amorphous InGaZnO4 (cooled at 3 K/ps), O atom (bonded to 1 In, 1 Ga and 1 Zn; 3.23 Å from the defect) at interstitial H (charge -1; as H on metal; nearest metals Ga at 1.7 Å, Zn at 1.9 Å, Ga at 2.4 Å, Ga at 2.6 Å and Ga at 3.2 Å)
functional: DFT-r2SCAN
remark: such values missed their lab check; a learned potential made the glass; usually not the lowest form at this charge
quadrupole coupling C_Q of ¹⁷O: 5.63 MHz
field-gradient asymmetry η: 0.55